crystal  system  method  remark  E(+1/0) − E_V in terms of the 4H-SiC valence band edge [eV]
C dangling bond (backed by three Si, a C adatom over a second-layer C) with added NH2 near the interface of SiO2 on the polar faces of 4H-SiC  0.4 Å into the amorphous SiO2 from interface 1, the Si face, (0001), of 4H-SiC against SiO2  HSE06  one site in one model; a lower structure may be missing; the passivant also bonds to other atoms; the defect moves or rebonds away from this site; its depth differs with its charge; this method missed its lab check  1.75